According to r²SCAN, Nb<sub>4</sub>V<sub>3</sub>Rh in P4/mmm, no. 123 has an orbital-resolved DOS at E<sub>F</sub> for Nb 4d (eV⁻¹ per Nb atom) of 0.59, an orbital-resolved DOS at E<sub>F</sub> for V 3d (eV⁻¹ per V atom) of 1.12 and an orbital-resolved DOS at E<sub>F</sub> for Rh 4d (eV⁻¹ per Rh atom) of 0.30.